{"formula": "Nb3CN2", "sg": "P-6m2", "case": "neutral N interstitial, 24-atom cell, from the pure elements", "xc": "RPBE", "remark": "doubtful: it includes the strain energy of another functional's geometry", "ΔEf [eV]": 3.2}
{"formula": "rhombohedral In2GaAlAs4", "sg": "R3m", "case": "neutral missing indium atom (site 2 of 2), 32-atom cell, μi = μi(pure element)", "xc": "PET-OMat-S (machine-learned potential)", "ΔEf [eV]": 2.8}
{"formula": "triclinic La9Pd4Pt2", "sg": "P1", "xc": "DFT-PBEsol", "E_form [eV per atom]": -0.7}
{"formula": "GeSb2Se2Te2", "case": "phosphorus dopant on a tellurium site (site 1 of 2) in a sheet, 1 in every 8 substituted", "xc": "rVV10", "ΔE_sub [eV]": 0.7}
{"formula": "MnFe3B2", "sg": "Fmm2", "xc": "DFT (LDA)", "total magnetic moment per atom [μB/atom]": 0.5}
{"formula": "cubic zirconium oxide sulfide", "case": "chlorine dopant on a sulfur site, 1 in every 8 substituted", "xc": "DFT-PBE", "lattice parameter a [Å]": 5.750, "average distance from the dopant site to its 11 nearest neighbors [Å]": 2.949, "relative change in volume per atom [%]": 0.254}
{"formula": "In4GaP2As3", "sg": "Cm", "case": "neutral H interstitial, 30-atom cell, from the pure elements", "xc": "DFT-PBE", "remark": "doubtful", "ΔEf [eV]": 1.1}
{"formula": "monoclinic Ge3Si7", "sg": "C2", "case": "neutral antisite germanium on the silicon sublattice (site 3 of 4), Ge-rich environment, 30 atoms per supercell", "xc": "PET-OMat-S (machine-learned potential)", "ΔEf [eV]": 0.0}
{"formula": "rhombohedral C3S", "sg": "R3m", "case": "sulfur dopant on an oxygen site (site 1 of 9), 1 in every 15 substituted", "xc": "DFT-PBEsol", "ΔE_sub [eV]": 3.3}
{"formula": "trigonal SnGe", "sg": "P3m1", "case": "antimony dopant on a tin site (site 2 of 3), 1 in every 12 substituted", "xc": "DFT-PBE", "electronic density of states near the Fermi level (within about 0.4 eV) [states/eV per atom]": 0.175}
{"formula": "(10-11)-oriented ilmenite cadmium metatitanate surface", "case": "4.3 Å slab", "xc": "DFT-r2SCAN", "electron affinity (EA) [eV]": 3.3}
{"formula": "gallium monotelluride", "case": "neutral missing gallium atom in a sheet, Te-rich environment, 36 atoms per supercell", "xc": "PET-OMat-S (machine-learned potential)", "ΔEf [eV]": 1.1}